{"formula": "orthorhombic Cu3PdBa2Sb4", "sg": "No. 21", "case": "Ge_Sb center (site 2 of 3), 1 in 12", "xc": "DFT-HSE06", "N(E) within ~0.4 eV of E_F [states/eV per atom]": 0.319}
{"formula": "tetragonal Al4Co3Rh", "sg": "No. 123", "case": "Ru_Rh center, 1 in 4", "xc": "DFT-PBEsol", "N(E) within ~0.4 eV of E_F [states/eV per atom]": 0.418}
{"formula": "hexagonal IrTiGe", "sg": "No. 194", "xc": "r²SCAN+rVV10", "N(E) within ~0.4 eV of E_F [states/eV per atom]": 0.571}
{"formula": "orthorhombic Sn3PdSr2", "sg": "No. 69", "xc": "DFT (LDA)", "N(E) within ~0.4 eV of E_F [states/eV per atom]": 0.435}
{"formula": "tetragonal Ir2SrSi2", "sg": "No. 139", "xc": "r²SCAN+SOC", "N(E) within ~0.4 eV of E_F [states/eV per atom]": 0.263}
{"formula": "gamma-trititanium pentaoxide", "case": "P_O center (site 1 of 3), 1 in 20", "xc": "DFT (LDA)", "N(E) within ~0.4 eV of E_F [states/eV per atom]": 0.645}
{"formula": "monoclinic Sc6SeS5", "sg": "No. 12", "case": "P_S center (site 2 of 3), 1 in 20", "xc": "DFT (LDA)", "N(E) within ~0.4 eV of E_F [states/eV per atom]": 0.525}
{"formula": "Nb3Bi", "sg": "Pm-3n", "xc": "BEEF-vdW", "N(E) within ~0.4 eV of E_F [states/eV per atom]": 0.689}
{"formula": "tetragonal RuTa3", "sg": "No. 123", "case": "Fe_Ru center, 1 in 8", "xc": "v2-sregTM", "N(E) within ~0.4 eV of E_F [states/eV per atom]": 0.545, "degree of spin polarisation around E_F [%]": 6.24, "total spin moment per cell [Bohr magnetons]": 0.751, "largest local magnetic moment (spin contribution) [Bohr magnetons]": 1.359}
{"formula": "TaSn3S2Se6", "sg": "P3m1", "xc": "rVV10", "N(E) within ~0.4 eV of E_F [states/eV per atom]": 0.265}
{"formula": "orthorhombic Sn8PtCo", "sg": "No. 21", "xc": "DFT-r2SCAN", "N(E) within ~0.4 eV of E_F [states/eV per atom]": 0.403}
{"formula": "trigonal Ti3Hf3C2N4", "sg": "No. 156", "case": "Mo_Hf center (site 2 of 3), 1 in 12", "xc": "DFT-r2SCAN", "N(E) within ~0.4 eV of E_F [states/eV per atom]": 0.293}